rev-vdW-DF2 on r2SCAN+rVV10 geometries gives the reaction Zr-O + H2O → Zr-OH + H-O of one molecule with one Zr-O bond in a-ZrSiO4 (attack at Zr with 8 O nearest neighbors, breaking a typical 1.99 Å bond to O, which has 1 Si and 1 Zr as neighbors and a bond angle of 160°) (remark: not checked against measurements; a learned potential made the glass; other bonds change too; the search is unsure in glasses with a metal) a ΔE(free molecule + empty glass → pre-reaction complex) of -0.66 eV.